Q: What does HSE06-D3(BJ)//r²SCAN+rVV10 give for the reaction Al* + F* + iPrOH(g) → Al(OiPr)* + HF(g) at a top Al atom (originally bonded to 3 O and 3 F) on fluorinated α-Al₂O₃ (0001) surface with an F coverage of 15.3 nm⁻² (1.37 nm^2 surface supercell) (remark: not checked against measurements)?
A: The reaction energy ΔE for taking up the ligand is 0.15 eV.

Q: What does DFT-PBEsol give for Si-doped polar orthorhombic (Pca2_1) HfO₂ with Si on 3.12% of the cation sites and uncompensated vacancies on 1.56% of the O sites (no applied stress, one quasirandom Hf₃₁SiO₆₃ supercell, single-domain homogeneous reversal, Pbcm-mediated, O crossing from one side of the cation planes to the other) (remark: not checked against measurements)?
A: The barrier height for polarization switching is 170.8 meV per formula unit, the energy offset of the reversed-polarization state from the starting state, without dopant migration is 6.0 meV per formula unit and the Ps = ΔP/2 along the c axis is 72.7 μC/cm².

Task: estimate the r²SCAN on HSE06 geometries result for hydrogen at an interstitial site in 3C-SiC in F4̄3m, cubic (3C polytype, charge 0, spin 1/2, about Cs symmetry, nucleus: Si with 1 H at 1.66 Å and 3 C at 1.82 Å, with the most spin) (remark: this charge is never the stable one; the cell is far too small for this state).
Answer: net spin within the atom's Voronoi cell 0.143 electrons

Task: estimate the rev-vdW-DF2//r²SCAN+rVV10 result for the removal of one surface atom as CuO(g) on O/Cu(100) with 11.8 O atoms nm⁻² adsorbed on the originally clean surface (1.01 nm^2 surface supercell) (remark: not checked against measurements; a rebuilt layer, which a real surface needn't reach; an upper bound).
Answer: E_removal (easiest site found, any ligands from the surface) 5.17 eV

Q: What does DFT-r2SCAN give for substitutional titanium on an tungsten site in a-W₃₆Si₁₄N₅₀ (average over sites) (remark: a learned potential made the glass)?
A: The QTAIM charge of Ti is 1.70 e, the V_Bader(Ti) is 9.3 Å^3, the local magnetic moment of Ti is 0.0 Bohr magnetons and the distance between Ti and the closest atom is 2.00 Å.

Task: estimate the RPBE//rev-vdW-DF2 result for N₂H₄* dissociation to 2 NH₂* on W(110).
Answer: Ea from the adsorbed reactant 0.26 eV and TS energy vs. gas-phase reactant -0.77 eV

Task: estimate the DFT-HSE06 result for oxygen-site nitrogen in tetragonal rutile SnO₂ (charge 0, spin 1/2, about C2v symmetry, nucleus: O with 3 Sn at 2.04 to 2.08 Å, 2.66 Å from the atom with the most spin).
Answer: isotropic hyperfine interaction with the oxygen-17 nucleus 5.76 MHz, ¹⁷O anisotropic HFCC A_aniso (A∥ = A_iso + 2A_aniso) -1.15 MHz, ¹⁷O nuclear quadrupole coupling e²Qq/h 6.27 MHz, nuclear quadrupole coupling asymmetry η 0.06, net spin within the atom's Voronoi cell 0.000 electrons and s contribution to the site's PAW-sphere spin magnetisation -0.001 electrons

Q: What does ωB97M-V//ωB97X-D3(BJ) give for the gas-phase dissociative ionization e⁻ + nPrSH → CH3CH2CH2S + H⁺ + 2 e⁻ (parent molecule: 1-propanethiol) (remark: not checked against measurements)?
A: The thermodynamic threshold energy at 0 K is 17.12 eV.

Task: estimate the CCSD(T)//ωB97X-D3(BJ) result for the gas-phase dissociative ionization e⁻ + CH2tBu → Me2C=CH2 + CH3⁺ + 2 e⁻ (parent molecule: neopentyl radical) (remark: not checked against measurements).
Answer: thermodynamic threshold energy at 0 K 10.64 eV

Task: estimate the DFT-r2SCAN result for the Al atom adsorbed on the Al-terminated (111̄) surface of CuAl (space group C2/m) (most favorable surface distortion found within the unreconstructed surface's cell, bulk β = 125°) (remark: not checked against measurements; its lowest form is Al vacancy plus 2 × Al adatom; a lower form of the defect may exist; this form of the face wouldn't be stable in equilibrium).
Answer: ΔEf^eff vs. stoichiometric bulk at 300 °C -0.20 eV

Task: estimate the r²SCAN+rVV10 result for MeCHO adsorbed on hydroxylated anatase TiO2(001), with 4.7 terminal OH per nm² (coverage 0.78 per nm², intact) (remark: the real surface's reconstruction is left out; at best metastable, as a reacted form is lower in r2SCAN+rVV10).
Answer: E_def,surf 0.39 eV, energy cost of distorting the adsorbate from its free geometry to its adsorbed geometry 0.03 eV, adsorbate-surface interaction energy relative to the deformed fragments -1.13 eV and nonlocal dispersion component of E_ads -0.22 eV

Task: estimate the r²SCAN+rVV10//rev-vdW-DF2 result for CHOH on δ-Ni₂Si(100), Ni-terminated, in the b < a < c axis setting (remark: the same calculation in rev-vdW-DF2 missed its lab check).
Answer: formation energy referenced to gas-phase CH₄, H₂O and H₂ 1.73 eV

Q: What does HSE06 (relaxed in HSE06) give for an O vacancy in amorphous In-Zn oxide (In:Zn = 5:1) (174-atom sample no. 6, Fermi level at the conduction band minimum, against ½O2) (remark: a learned potential made the glass; not checked against measurements)?
A: The formation energy E^f[X^q] of the lowest-energy site, q = +2 is 1.33 eV and the formation energy E^f[X^q] of the lowest-energy site, q = 0 is 2.80 eV.

Q: What does HSE06 ΔSCF on r²SCAN geometries give for an O atom (neighbours Zn at 1.97 Å (which has 4 O), Zn at 1.97 Å (4 O), Zn at 2.05 Å (4 O), In at 2.20 Å (6 O)) in amorphous InGaZnO4 (cooled at 270 K/ps) (defect-free, quenched sample 4) (remark: not checked against measurements; a learned potential made the glass)?
A: The O 1s core-level binding energy shift relative to the O average in the defect-free film is -0.12 eV.

Task: estimate the DFT-HSE06 result for tungsten-site tin in 2H-WS₂ in P6₃/mmc, hexagonal.
Answer: shortest Sn–S bond length, q = 0 2.49 Å, Δr(Sn) from the lattice site, q = 0 0.07 Å, shortest Sn–S bond length, q = -1 2.49 Å, Δr(Sn) from the lattice site, q = -1 0.07 Å, shortest Sn–S bond length, q = -2 2.49 Å and Δr(Sn) from the lattice site, q = -2 0.03 Å

Q: What does transition-state theory on r²SCAN+rVV10 give for the reaction O-Si(nPr)(OMe)2* + H2O → O-Si(OH)(OMe)2* + C3H8 (co-reactant's ligand exchange; following O-H* + Si(nPr)(OMe)3 → O-Si(nPr)(OMe)2* + MeOH; the grafted Si is bonded to one O of the surface) on silanol-terminated SiO₂(101) in the α-cristobalite structure, αOH = 4.9 OH/nm² (single silanols only) (periodic surface cell, 1.63 nm²) (remark: this method missed its lab check on barriers; a higher saddle may lie on the way)?
A: The log10 r (r in s⁻¹ per free site), from the gas phase at 1 Torr and 100 °C is -20.1, the log10 r (r in s⁻¹ per free site), from the gas phase at 1 Torr and 200 °C is -15.5, the log10 r (r in s⁻¹ per free site), from the gas phase at 1 Torr and 300 °C is -12.4, the log10 r (r in s⁻¹ per free site), from the gas phase at 1 Torr and 400 °C is -10.2, the log10 of the rate coefficient in s⁻¹ for crossing the barrier out of the adsorbed state at 100 °C is -17.0 and the log10 of the rate coefficient in s⁻¹ for crossing the barrier out of the adsorbed state at 200 °C is -10.8.